{"formula": "HfTi2Si3", "sg": "C2/c", "xc": "SCAN", "remark": "doubtful: it includes the strain energy of another functional's geometry", "energy relative to the C2 order [meV/atom]": 0.223}
{"formula": "As2SO2", "sg": "P1", "case": "P1 order with 44% unlike pairs", "xc": "r2SCAN+D3(BJ)", "energy relative to the C2 order [meV/atom]": -19.68}
{"formula": "ordered AgGaS0.5Te1.5", "sg": "P1", "case": "P1 order with 67% unlike pairs", "xc": "PBEsol", "energy relative to the C2 order [meV/atom]": 0.001}
{"formula": "WMoSrS6", "sg": "C2/c", "xc": "B3LYP", "remark": "doubtful: it includes the strain energy of another functional's geometry", "energy relative to the C2 order [meV/atom]": -0.059}
{"formula": "Cd3ZnTe2Se2", "sg": "Fmm2", "case": "P1 order with 67% unlike pairs", "xc": "PBEsol", "energy relative to the C2 order [meV/atom]": 7.580}
{"formula": "ordered MgSnP0.5As1.5", "sg": "Cc", "xc": "HSE06", "remark": "doubtful: it includes the strain energy of another functional's geometry", "energy relative to the C2 order [meV/atom]": 40.45}
{"formula": "Hg2Sn2AsSb3", "sg": "Cm", "xc": "MS-PBEl", "remark": "doubtful: it includes the strain energy of another functional's geometry", "energy relative to the C2 order [meV/atom]": 23.97}
{"formula": "ordered LiIn0.5Ga0.5SeTe", "sg": "Fmm2", "xc": "HSE06", "energy relative to the C2 order [meV/atom]": 15.19}